Simulation summary

bare anatase TiO2(101), surface Ti atom (bonded to 5 O, and to F of the adsorbate; 0.8 Å below the adsorbate-free surface's top heavy atom) beside intact adsorbed CHF3, coverage 0.86 per nm² by r²SCAN+rVV10 → shortest Ti-O bond distance 1.80 angstrom, max. Ti-O bond distance 2.04 angstrom, Ti(surface)-F(adsorbate) bond distance 2.37 angstrom